First-principles data

Calculations on a Zn atom (bonded to 4 O; 3.95 Å from the defect) at an O vacancy holding one H (charge +1; as H on metal; the missing O was bonded to 2 Ga and 1 Zn; nearest metals Zn at 2.2 Å, Ga at 2.2 Å, Ga at 2.4 Å, Zn at 2.8 Å and Ga at 3.2 Å) in amorphous InGaZnO4 with r2SCAN meta-GGA (remark: not checked against measurements; a learned potential made the glass; without the cell's charged background, about 0.2 eV higher per unit of positive charge; with the core hole its sign may differ) yield a Zn 1s binding energy shift in the initial-state approximation, relative to the Zn mean in the pristine film of 0.07 eV and a defect-induced initial-state shift in the Zn 1s binding energy of the same atom of -0.02 eV.